Calculated properties

Calculations on silicon–hydrogen bond scission in SiF3-H on reaction with HF2⁻ under aqueous conditions (3 added explicit waters, c(etchant) = 1 mol/L, along the associative path) with r2SCAN-D4/SMD//B3LYP-D4 (remark: this method missed its lab check) yield a Gibbs free energy of the reactant complex relative to the separated reactants at 25 °C of 26.4 kJ/mol, a ΔG(INT1, adduct) at 25 °C relative to separated reactants of -26.9 kJ/mol, a ΔG‡ of TS2 measured from the separated reactants at 25 °C (Si–F formation with 2 H transfers) of -7.9 kJ/mol, a Gibbs energy ΔG of the 2nd intermediate (addition complex) relative to the infinitely separated reactants at 25 °C of -21.5 kJ/mol, a Gibbs energy of the third transition state relative to the separated reactants (Si-H breaks and H transfer, 25 °C) of -19.3 kJ/mol and a G_rel of the product complex (25 °C, reference: infinitely separated reactants) of -144.4 kJ/mol.